* dissociation of adsorbed CH3C(CH2)NH2 into CH2C(CH2)NH2* and H* on Si-terminated NiSi2(111): RPBE//rev-vdW-DF2 (remark: not checked against measurements) reaction energy with each species adsorbed separately -0.12 eV
* cubic C (carbon) (Fd-3m), C-site Bi at the (111) ISF, q = +1, with respect to the same defect in the bulk: HSE06 on r2SCAN geometries (VASP) (remark: not checked against measurements) E_site at d = 0.3 Å from the fault center (hexagonal layer) -0.866 eV, E_site at d = 1.8 Å from the fault center (hexagonal layer) -0.452 eV
* amorphous-phase Ga2O3, Ga atom (bonded to 5 O; 3.97 Å from the defect) at an O vacancy (charge 0; the missing O was bonded to 3 Ga; nearest metals Ga at 1.7 Å, Ga at 1.9 Å, Ga at 3.1 Å, Ga at 3.2 Å and Ga at 3.7 Å): r2SCAN meta-GGA (remark: not checked against measurements; a learned potential made the glass; includes a lasting rearrangement of the glass; with the core hole its sign may differ) Ga 1s binding energy shift in the initial-state approximation, relative to the Ga mean in the pristine film -0.22 eV, initial-state Ga 1s core-level binding energy shift relative to the same atom in the defect-free structure 0.05 eV
* gas-phase dissociation Zn(allyl)Cl⁺ → ZnCl + allyl⁺: ωB97M-V//ωB97X-D3(BJ) (remark: not checked against measurements) energy of dissociation at 0 K 1.93 eV
* zinc-blende AlAs (F-43m), P migration by the interstitial mechanism, path: the lowest for long-range travel, charge +1: GGA-PBEsol (remark: a rival form or path lies close; not checked against measurements) migration volume (positive if pressure raises the barrier) 0.3 Å³, strain derivative of the migration barrier for biaxial strain in the (001) plane (tensile positive), minimum over orientations -28 meV/%, rate of change of the diffusion barrier with equibiaxial tensile strain in the (001) plane, highest value over orientations 12 meV/%, minimum strain derivative of the migration barrier over orientations, uniaxial stress along [110] (tensile strain positive) -61 meV/%, (∂Em/∂ε)_max over orientations, uniaxial stress along [110], tension positive 34 meV/%
* *Ti(NH3)F → *Ti(NH2)F + *H on the N/Ti-terminated TiN(100) facet: rev-vdW-DF2 N-H separation at the saddle point for the dissociating bond 1.34 Å, modulus of the imaginary harmonic frequency of the transition structure on a rigid slab 1356 cm^-1, Bader charge on the adsorbate in the transition state (net) 0.31 e, ΔZPE‡ (forward) -0.16 eV
* pre-reaction complex of the gas-phase protolysis NbBr5 + N2H4 → Nb(NH2NH)Br4 + HBr, spin multiplicity 1: ωB97X-D3(BJ) relative entropy at 298 K and 1 bar (vs. separated reactants) -150.2 J/(mol K), Hirshfeld fragment charge (first reactant) -0.18 e
* O at the Cu(111)/TiN(111) coincidence interface with N-terminated TiN, 1 solute per 0.66 nm², 4:3 surface unit cell match, twist angle 30°, TiN strain -2.4% and -2.4%: RPBE (remark: the same calculation in r2SCAN missed its lab check; an idealized interface, with no sites tried inside the TiN) Rice-Wang change in cleavage work per impurity atom (negative when embrittling), impurity left on the TiN side of the cleaved interface -0.74 eV